{"formula": "adsorbed manganese cluster of 2 atoms on clean TiC(100)", "case": "energetically preferred flat adsorption geometry", "xc": "r2SCAN+rVV10", "shortest Mn-Mn distance in the cluster [Å]": 2.62, "distance to the nearest surface C atom [Å]": 1.97, "overall charge state of the cluster from Bader charge analysis [e]": 0.74, "net spin magnetization of the cluster by Hirshfeld partitioning [μB]": 9.0, "adhesion energy of the cluster to the support, without cluster relaxation energy (positive = attractive) [eV]": 4.35}
{"formula": "a 6-atom Mn cluster on bare wurtzite ZnO(10-10)", "case": "lowest heaped or upright form", "xc": "r2SCAN+rVV10", "shortest Mn-Mn distance in the cluster [Å]": 2.65, "distance to the nearest surface O atom [Å]": 1.98, "overall charge state of the cluster from Bader charge analysis [e]": 3.02, "net spin magnetization of the cluster by Hirshfeld partitioning [μB]": 9.0, "adhesion energy of the cluster to the support, without cluster relaxation energy (positive = attractive) [eV]": 9.49}
{"formula": "2-atom Mn nanocluster on a single-layer 1T-PtSe2 nanosheet", "case": "minimum-energy piled-up or vertical arrangement", "xc": "r2SCAN+rVV10", "remark": "the heaped form may be barely stable, or a saddle; its magnetic state differs between methods", "shortest Mn-Mn distance in the cluster [Å]": 2.79, "distance to the nearest surface Se atom [Å]": 2.48, "overall charge state of the cluster from Bader charge analysis [e]": 0.98, "net spin magnetization of the cluster by Hirshfeld partitioning [μB]": 9.7, "adhesion energy of the cluster to the support, without cluster relaxation energy (positive = attractive) [eV]": 2.06}
{"formula": "3-atom Mn cluster on the Cu(100) surface", "case": "energetically preferred flat adsorption geometry", "xc": "r2SCAN+rVV10", "shortest Mn-Mn distance in the cluster [Å]": 2.70, "distance to the nearest surface Cu atom [Å]": 2.46, "overall charge state of the cluster from Bader charge analysis [e]": 1.30, "net spin magnetization of the cluster by Hirshfeld partitioning [μB]": 4.7, "adhesion energy of the cluster to the support, without cluster relaxation energy (positive = attractive) [eV]": 7.34}